formula  space group  functional  result
LaMn<sub>6</sub>As<sub>4</sub>  P-6m2, No. 187  r2SCAN meta-GGA  C11 135 GPa; C12 29.4 GPa; C13 42.2 GPa; C33 157 GPa; C44 41.5 GPa
MgV5O10  P1  r2SCAN+U  V 3d PDOS per atom integrated over occupied states 3.0; V 3d-band center vs. VBM (occupied states) -3.54 eV; O 2p PDOS per atom integrated over occupied states 5.0; O 2p-band center vs. VBM (occupied states) -4.59 eV